crystal; symmetry; system; functional; remark; base-10 logarithm of the number of vacancies per host atom needed to bind half of the phosphorus atoms at 100 °C; base-10 logarithm of the number of vacancies per host atom needed to bind half of the phosphorus atoms at 400 °C; base-10 logarithm of the number of vacancies per host atom needed to bind half of the phosphorus atoms at 800 °C
Mo; Im-3m; P trapped at a vacancy; PBEsol on rescaled r2SCAN geometries; not checked against measurements; -96.8; -54.0; -34.2
elemental ruthenium (Ru); P6_3/mmc; P at a vacancy trap site; PBEsol on rescaled r2SCAN geometries; "not checked against measurements; the small cell strains the interstitial, raising its energy"; -88.4; -49.8; -31.9
copper dialuminide (CuAl2); I4/mcm; V_Al–P complex; RPBE on rescaled r2SCAN geometries; not checked against measurements; -23.2; -13.0; -8.3
IrAl; Pm-3m; V_Al–P complex; PBEsol on rescaled r2SCAN geometries; "not checked against measurements; the real crystal is probably full of vacancies, unlike this ideal one; the small cell strains the interstitial, raising its energy"; -65.7; -36.7; -23.2